First-principles data

Compound & Space group & Case & Functional & Remark & Result \\
\hline
Na2Al2SSe3 & C2 & Br substituting for S, 1 in 6 & DFT-r2SCAN & doubtful & substitution energy 2.3 eV \\
LaNiSb & P63/mmc & (11-20) surface, 6.5 Å film & DFT-HSE06 & doubtful: this k-mesh is coarse for a metal & E$_{vac}$ − E$_{VBM}$ 3.7 eV \\
In1 Se3 Sn1 & P$\bar{1}$ & neutral missing selenium atom (next to 2 In and 1 Sn), 30 atoms per supercell, pure elements as reference & DFT-r2SCAN & - & E$_{form}$ 1.2 eV \\
Bi1 Y1 Zr1 & I4/mmm & antimony-on-bismuth substitution, 1 out of 10 & DFT (LDA) & doubtful: it includes the strain energy of another functional's geometry & substitution energy -0.7 eV \\
Cs2K2OsO4 & C2/m & (010) surface, 12.8 Å film & DFT-HSE06 & - & surface energy 0.4 J/m² \\
Ir3 Ru1 & P6$_{3}$/mmc & - & HSE12s & - & mean density of states in a window of roughly ±0.4 eV centred on E$_{F}$ 0.923 states/eV per atom \\
C1 Mo1 Ti1 & - & thin film exposing the (11$\bar{2}$0) face, roughly 8 angstroms thick & DFT-HSE06 & - & mean density of states in a window of roughly ±0.2 eV centred on E$_{F}$ 0.469 states/eV per atom \\
S8 V5 & C2/m & indium-on-vanadium substitution (site 3 of 3), 1 out of 10 & DFT-HSE06 & - & spin polarisation near the Fermi level 98.92 %; total magnetic moment per cell 16 μ_B; maximum site-projected spin moment 1.905 μ_B \\
As2 In7 P2 Sb3 & R3m & gallium-on-indium substitution (site 6 of 7), doped with 14.3% gallium & HISS & - & calculated maximum gap around the Fermi energy 0.314 eV; calculated energy gap between occupied and unoccupied states 0.314 eV \\
Co1 Ni2 & - & thin film exposing the (001) face, film thickness ~12 Å, {111}-oriented with respect to the parent cubic axes, Pt in place of the outermost Ni & DFT-PBEsol & - & average nearest-neighbour interatomic distance 2.433 Å; out-of-plane distance between the outermost atoms 10.39 Å; distance from a substituent to the closest unsubstituted atom of the slab 2.447 Å \\
In3As2Sb & Cmc21 & (110) surface, 8.6 Å film & HISS+SOC & - & electron affinity 3.7 eV \\
In4 Pd5 Zr1 & P4/mmm & - & DFT-PBEsol & - & bulk elastic modulus 132 GPa \\
Ca1 Ni1 Si3 & I4mm & - & DFT-r2SCAN & - & volume per atom 16 Å³/atom \\
NiAsO4 & I41md & (100) surface, 9.3 Å film & DFT-r2SCAN & - & maximum site-projected spin moment 1.248 μ_B \\
Sr2GeO4 & I4/mmm & - & rev-vdW-DF2 & - & calculated maximum gap around the Fermi energy 2.882 eV; calculated energy gap between occupied and unoccupied states 2.882 eV \\
Cl1 F1 O6 P2 Te1 & P3 & - & DD-PBE0 & - & calculated band gap E$_{g}$ 6.5 eV \\
Fe1 Ge3 La1(100) & I4mm & 8.6 Å thin film & AM05 & - & net spin moment 0.2 μ_B/atom \\
Al3 Ru4 W1(100) & I4/mmm & 10.6 Å thin film & HISS & - & calculated band gap E$_{g}$ 0.0 eV \\
HfFeGe & I4/mmm & (001) surface, 13.1 Å film & BEEF-vdW & - & net spin moment 0.6 μ_B/atom \\
Ga1 Se2 Tl1(100) & I4/mcm & 15.9 Å thin film & DFT-HSE06 & - & electron affinity 5.0 eV \\
Ba2 O2 Se1 Te1 Zn2 & P3m1 & - & DFT-HSE06 & - & calculated minimum direct band gap 1.927 eV \\
P & Amm2 & neutral phosphorus vacancy (site 1 of 4), 24 atoms per supercell, pure elements as reference & r2SCAN+rVV10 & doubtful: it includes the strain energy of another functional's geometry & E$_{form}$ 0.9 eV \\
Al2 Cr1 Ir1 & Fm$\bar{3}$m & neutral antisite chromium on the iridium sublattice, 32-atom supercell & DFT-PBEsol & - & mean density of states in a window of roughly ±0.4 eV centred on E$_{F}$ 0.447 states/eV per atom; spin polarisation near the Fermi level -41.32 %; total magnetic moment per cell 24.27 μ_B; maximum site-projected spin moment 2.748 μ_B \\
EuRu2P2 & I4/mmm & - & DFT-PBEsol & - & mean density of states in a window of roughly ±0.4 eV centred on E$_{F}$ 1.233 states/eV per atom; spin polarisation near the Fermi level 72.10 %; maximum site-projected spin moment 6.675 μ_B \\
Ga1 Ni3 Te2 & P6$_{3}$/mmc & - & rVV10 & - & bulk elastic modulus 55 GPa \\
Ge3 Nb2 Ti3 & P6$_{3}$/mcm & neutral missing germanium atom, 32-atom supercell & DFT-HSE06 & - & mean density of states in a window of roughly ±0.4 eV centred on E$_{F}$ 0.509 states/eV per atom \\
BaSn2Te3 & P-1 & (010) surface, 20.9 Å film & HSE12s & - & calculated band gap E$_{g}$ 0.8 eV \\
Ca1 Ni1 Si2(11$\bar{2}$0) & P6$_{3}$/mmc & 9.6 Å thin film & HISS & - & mean density of states in a window of roughly ±0.2 eV centred on E$_{F}$ 0.282 states/eV per atom \\
LuHOSe & P21/m & (010) surface, 3.9 Å film & DFT-HSE06 & - & electron affinity 1.8 eV \\
Ba2 Cu1 Ir1 O6 & I4/m & neutral missing barium atom, 30 atoms per supercell, pure elements as reference & optPBE-vdW & not the ground state; doubtful: it includes the strain energy of another functional's geometry & E$_{form}$ 7.0 eV \\
RhPd3As8 & R-3 & - & DFT (LDA) & - & mean density of states in a window of roughly ±0.4 eV centred on E$_{F}$ 0.338 states/eV per atom \\
Hf2 Ni1 Pt1 Si2 & R3m & silver-on-platinum substitution, 1 out of 4 & DFT-HSE06 & doubtful: it includes the strain energy of another functional's geometry & substitution energy 4.0 eV \\